With r²SCAN, we obtain for an As-for-O substitution (As$_\text{O}$) in alpha-gallium sesquioxide (R$\bar{3}$c) (net charge +5, off-centre As in the optimised geometry, akin to an interstitial with an adjacent vacancy) a d(As–O) for the nearest O atom among the neighbours of As and of its original site of 1.74 Å, a distance r(As–O) to the 2nd nearest of the O atoms adjacent to As or to its site before relaxation of 1.77 Å, an As–O distance for the 3rd nearest O atom among the neighbors of As and of its initial site of 2.07 Å, a d(As–Ga) for the nearest Ga atom among the neighbours of As and of its original site of 2.83 Å, a distance r(As–Ga) to the 2nd nearest of the Ga atoms adjacent to As or to its site before relaxation of 2.88 Å and an As–Ga distance for the 3rd nearest Ga atom among the neighbors of As and of its initial site of 2.96 Å.
Calculations on an ordered monolayer of the thiol C6H5F9S (R-SH → RS* + ½ H2, R = 1H,1H,2H,2H-perfluorohexyl) on bare Pt(111) (3.75 molecules per nm², 1 per cell) with r2SCAN+rVV10 on rev-vdW-DF2 geometries (remark: this kind of calculation missed its lab check; such changes were mostly too negative) yield a work function change upon coating of -0.35 eV.